First-principles data

- FE Hf₀.₅Zr₀.₅O₂(111) (Pca2_1) between (111)-oriented iridium plates with no voltage across them, 6 cation planes thick, ordered alloy, fcc Ir strained to fit the film, abrupt single-domain model, polarization counted from cubic fluorite, polarized from bottom to top, with one O vacancy just above cation plane 1 from the bottom (by its place in the cubic fluorite), on a site that is threefold in the bulk, one per 45 Å², neutral cell: r²SCAN+rVV10 (remark: not checked against measurements; includes a local reversal of the film's polarization) uncorrected vacancy formation energy referenced to O₂ at 0 K 4.56 eV
- zero-bias MIM junction of FE ZrO₂(111) (Pca2_1) with Ru(0001) on both sides, 6 cation planes thick, hcp Ru strained to fit the film, abrupt single-domain model, polarization counted from cubic fluorite, polarized from bottom to top, with one O vacancy just above cation plane 1 from the bottom (by its place in the cubic fluorite), on a site that is fourfold in the bulk, one per 46 Å², neutral cell: r²SCAN+rVV10 (remark: not checked against measurements; includes a local reversal of the film's polarization) uncorrected vacancy formation energy referenced to O₂ at 0 K 4.98 eV
- RuAl(110)/w-AlN(0001)/RuAl(110) heterostructure under short-circuit boundary conditions, 8 cation planes thick, CsCl-type RuAl strained to fit the film, abrupt single-domain model, polarized from bottom to top, with one N vacancy in the outermost layer at the bottom interface, one per 83 Å², neutral cell: PBEsol with a finer k-mesh on r²SCAN+rVV10 geometries (remark: not checked against measurements; the electrode is strained by up to 6.2%; an electrode reconstructed) uncorrected vacancy formation energy referenced to N₂ at 0 K 2.13 eV
- Pt(111)/w-Al₀.₆₇Sc₀.₃₃N(0001)/Pt(111) capacitor in short circuit, 8 cation planes thick, ordered alloy with zigzag chains of the rarer cation, fcc Pt strained to fit the film, abrupt single-domain model, polarized from bottom to top, with one N vacancy in the layer of cation plane 6 from the bottom, one per 55 Å², neutral cell: RPBE on r²SCAN+rVV10 geometries (remark: not checked against measurements) uncorrected vacancy formation energy referenced to N₂ at 0 K 3.01 eV
- Al(111)/w-Al₀.₆₇Sc₀.₃₃N(0001)/Al(111) capacitor in short circuit, 8 cation planes thick, ordered alloy with zigzag chains of the rarer cation, fcc Al strained to fit the film, abrupt single-domain model, polarized from bottom to top, with one N vacancy in the layer of cation plane 5 from the bottom, one per 55 Å², neutral cell: r²SCAN+rVV10 (remark: not checked against measurements; an electrode reconstructed) uncorrected vacancy formation energy referenced to N₂ at 0 K 4.98 eV, defect-to-bottom-electrode electron transfer (Bader, electrode atoms only) 0.24, defect-induced change in total Bader electron population of the top electrode's host atoms 0.10
- short-circuited NiSi₂(001)/wz-AlN(0001)/NiSi₂(001) heterostructure with each electrode terminated by its Ni plane, 8 cation planes thick, fluorite-type NiSi2 strained to fit the film, abrupt single-domain model, polarized from bottom to top, with one N vacancy in the outermost layer at the top interface, one per 75 Å², neutral cell: RPBE on r²SCAN+rVV10 geometries (remark: not checked against measurements; an electrode reconstructed) uncorrected vacancy formation energy referenced to N₂ at 0 K 2.58 eV